First-principles data

Calculations on the (100) surface of MgNi5 (Cmmm) (10.7 Å film) with DFT (r2SCAN) yield a mean distance to the nearest neighbour of 2.422 Å, a distance between the film's outermost nuclei of 9.525 Å and a shortest distance between two atoms of 2.334 Å.

Calculations on the (001) facet of V2Pt (No. 139) (t_film = 11.8 Å) with DFT (r2SCAN) yield a mean distance to the nearest neighbour of 2.653 Å, a distance between the film's outermost nuclei of 9.831 Å and a shortest distance between two atoms of 2.653 Å.

Calculations on the (010) facet of ordered Hg0.25Zn0.75Te (No. 8) (t_film = 8.7 Å) with hybrid DFT (HSE06) yield a mean distance to the nearest neighbour of 2.635 Å, a distance between the film's outermost nuclei of 7.329 Å and a shortest distance between two atoms of 2.598 Å.

Calculations on a (110) film of Cu4Al (about 12 Å thick ({210} on the underlying cubic axes), with Ir for the outermost Cu) with DFT-PBEsol yield a mean distance to the nearest neighbour of 2.479 Å, a height between the outermost atoms of 11.08 Å and a distance from a replaced site to the nearest atom of the rest of the film of 2.417 Å.

Calculations on the (10-10) surface of UPtIn (P-62m) (6.3 Å film) with DFT-PBEsol yield a mean distance to the nearest neighbour of 2.768 Å, a distance between the film's outermost nuclei of 4.775 Å and a shortest distance between two atoms of 2.724 Å.

With DFT-PBEsol, we obtain for the (110) facet of BaPdZnSb2 (No. 129) (t_film = 4.8 Å) a mean distance to the nearest neighbour of 2.790 Å, a distance between the film's outermost nuclei of 2.834 Å and a shortest distance between two atoms of 2.632 Å.

Calculations on the (10-10) facet of CrRh5 (No. 189) (t_film = 4.0 Å) with DFT (r2SCAN) yield a mean distance to the nearest neighbour of 2.515 Å, a distance between the film's outermost nuclei of 2.501 Å and a shortest distance between two atoms of 2.480 Å.

With DFT (r2SCAN), we obtain for the (0001) surface of Ta4Mo (R-3m) (14.1 Å film) a mean distance to the nearest neighbour of 2.733 Å, a distance between the film's outermost nuclei of 12.79 Å and a shortest distance between two atoms of 2.626 Å.

With DFT (r2SCAN), we obtain for the (010) surface of CuFe2S3 (Pnma) (4.8 Å film) a mean distance to the nearest neighbour of 2.137 Å, a distance between the film's outermost nuclei of 3.987 Å and a shortest distance between two atoms of 2.093 Å.

With DFT (r2SCAN), we obtain for the (101) surface of TiNb4Ge3 (I4/mcm) (6.7 Å film) a mean distance to the nearest neighbour of 2.641 Å, a distance between the film's outermost nuclei of 5.436 Å and a shortest distance between two atoms of 2.596 Å.

With DFT (r2SCAN), we obtain for the (110) facet of TiTe4 (No. 124) (t_film = 9.1 Å) a mean distance to the nearest neighbour of 2.778 Å, a distance between the film's outermost nuclei of 8.569 Å and a shortest distance between two atoms of 2.710 Å.

With HSE06+D3, we obtain for a sheet of Hf2ZrTiSe8 (P2/m) (1 layer) a mean distance to the nearest neighbour of 2.619 Å, a height between the outermost atoms of 3.182 Å, a lattice constant a of 3.707 Å and a lattice constant b of 12.82 Å.

Calculations on the (100) facet of ordered Mg0.5Zn0.5O (No. 115) (t_film = 11.3 Å) with hybrid DFT (HSE06) yield a mean distance to the nearest neighbour of 1.934 Å, a distance between the film's outermost nuclei of 9.694 Å and a shortest distance between two atoms of 1.860 Å.

With DFT (r2SCAN), we obtain for the (11-20) facet of V2CoNiSi2 (No. 166) (t_film = 5.7 Å) a mean distance to the nearest neighbour of 2.293 Å, a distance between the film's outermost nuclei of 4.172 Å and a shortest distance between two atoms of 2.272 Å.

With hybrid DFT (HSE06), we obtain for the (100) facet of HfSi2C3 (No. 44) (t_film = 8.0 Å) a mean distance to the nearest neighbour of 1.894 Å, a distance between the film's outermost nuclei of 6.828 Å and a shortest distance between two atoms of 1.803 Å.

Calculations on the (11-20) facet of Sc2SbS (No. 160) (t_film = 5.6 Å) with DFT (r2SCAN) yield a mean distance to the nearest neighbour of 2.600 Å, a distance between the film's outermost nuclei of 4.596 Å and a shortest distance between two atoms of 2.499 Å.